crystal; symmetry; case; method; computed widest band gap in the vicinity of the Fermi level [eV]; computed ε(lowest unoccupied) − ε(highest occupied) [eV]; expt.
Mg2SnS4; Pnma; substitutional gold on the magnesium site (site 1 of 2), substitution level 1/8; PBE; 0.474; 0.121; undoped Mg2SnS4 (orthorhombic, Pnma): band gap 2.05 eV (approximate)
SnC; P63mc; -; HSE06@PBE; 1.632; 1.632; -
In5GaP6; P3m1; neutral In vacancy (site 3 of 5), 36-atom cell; r2SCAN; 0.613; 0.000; -
Mg2Zn3O5; Imm2; -; r2SCAN+D3(BJ)-ATM; 2.125; 2.125; Zn0.6Mg0.4O (alloy, wurtzite, P63mc): optical gap 4.35 eV (film, 298 K, direct-gap plot, excitonic edge, barrier layer, optical transmittance)
spinel MgRh2O4; -; -; r2SCAN; 1.589; 1.589; -
ordered MoSe0.25Te1.75; P3m1; -; HSE06; 0.885; 0.885; -
Na6Cl5Br; P2/m; -; r2SCAN; 5.573; 5.573; -
Na6O2BrCl; Fm-3m; -; HSE06; 3.540; 3.540; -
ordered W0.5Mo0.5O3; Pc; -; TPSS; 1.554; 1.554; -
2H-WSe2; P63/mmc; neutral Se vacancy, 24-atom cell; HSE06@PBE; 1.061; 1.061; undoped WSe2 (layer-type, P63/mmc): band gap 1.2 eV
wurtzite AlAs; P63mc; Be substituting for Al, 1 in 18; PBE; 1.689; 0.000; undoped AlAs (F-43m): band gap 2.16 eV (298 K)
HfSnS3Se; P3m1; substitutional chlorine on the sulfur site (site 2 of 3), substitution level 1/12; optB88-vdW; 0.394; 0.000; -